- Mo-Cu-Al compound MoCu4Al3 (P4/mmm): HSE06 mean atomic volume 13 Å3/atom
- Pt-Ag compound PtAg3 (Pm-3m): HSE06 mean atomic volume 17 Å3/atom
- Hf3Si4C7 (R3m): HSE06 mean atomic volume 13 Å3/atom
- Sr-Pt-Pd compound Sr2PtPd3 (R-3m), biaxial ε∥ = -0.8%, (10-10) plane: HSE06 mean atomic volume 20 Å3/atom